Calculated properties

bare rutile SnO2(110), top Sn atom (originally bonded to 5 O) carrying 3 CF3COO (the surface has 3 H on its O atoms), 1.29 nm² cell
functional: r²SCAN+rVV10
remark: a state may be metastable; sensitive to the slab's thickness
atoms-in-molecules (AIM) Bader charge of Sn: 2.57 e
overall QTAIM (Bader) charge of the ligands: -2.13 e
displacement of the Sn atom away from the surface: 1.23 Å
shortest Sn-surface bond distance, d_min: 2.12 Å
number of bonds anchoring the tin atom to the surface that remain: 4